Simulation summary

GGA-PBEsol predicts that LiAuSn in P6_3/mmc has a heat of formation of -0.46 eV/atom.